Calculations on Mg6SiSnGe (Imm2, No. 44) with GGA-PBE yield a shear modulus (Hill average) of 38.31 GPa, a Young's modulus (Hill average) of 90.90 GPa, a highest zone-centre vibration of the computed cell of 292.3 cm⁻¹, an energy of mixing from Mg6SiGe2 and Mg6SiSn2 in the Immm structure of 6.563 meV/atom, a Poisson's ratio (Hill average) of 0.186 and a longitudinal speed of sound in a polycrystal of 5.848 km/s.
Calculations on a thortveitite-type In2Ge2O7(110) slab (C2/m, No. 12) (16.0 Å slab) with PBEsol+D3 yield an ionization potential of 7.29 eV.
With GGA-PBEsol, we obtain for a PtNiSi2(100) slab (Pmn2_1, No. 31) (5.3 Å slab) a density of states within about 0.2 eV of the Fermi level of 0.450 states/eV per atom.
With GGA-PBE, we obtain for Ca3Hg3As2P (P-6, No. 174) a density of 6.826 g/cm³, a mean distance to the nearest neighbour of 2.974 Å, a lattice constant a of 7.729 Å, a lattice constant c of 4.246 Å, a mean distance from P to its 9 nearest neighbours of 3.050 Å and a mean distance from As to its 9 nearest neighbours of 3.049 Å.
With GGA-PBE, we obtain for a Zr3CN(0001) slab (R-3, No. 148) (10.5 Å slab) (remark: doubtful: it includes the strain energy of another functional's geometry) a surface energy of 2.92 J/m².
With optB88-vdW, we obtain for F substituting for O (2-fold site) in tetragonal PbTiO3 (P4mm) (1 in 18) (remark: doubtful) a net spin moment of the cell of 0.333 μB and a largest spin moment on one atom of 0.090 μB.
With r2SCAN+SOC, we obtain for BaSrSi4 (C222_1, No. 20) (remark: doubtful: it includes the strain energy of another functional's geometry) an energy of formation of -0.43 eV per atom.
Calculations on a (110) slab of sphalerite (ZnS) (7.7 Å slab) with r2SCAN meta-GGA (remark: doubtful: it includes the strain energy of another functional's geometry) yield a surface energy of 0.53 J/m².
With rev-vdW-DF2, we obtain for the neutral point defect W_Te (site 2 of 3) in WMoSeTe3 (P3m1, No. 156) (24-atom simulation cell) (remark: doubtful) a net spin moment of the cell of 0.006 μB.
With SevenNet-0 (machine-learned potential), we obtain for BaSrZrTiO6 (Pmm2, No. 25) a highest zone-centre vibration of the computed cell of 759.2 cm⁻¹.
With r2SCAN meta-GGA, we obtain for the point defect Si_Sb in In3AlSb2As2 (C2, No. 5) (12.5% Si doping) a calculated widest gap near the Fermi level of 0.558 eV and a calculated gap between filled and empty levels of 0.000 eV.
Calculations on Hf substituting for Zr in ZrWC (P3m1) (1 in 9) with LAK (remark: doubtful: it includes the strain energy of another functional's geometry) yield a substitution energy of -0.25 eV.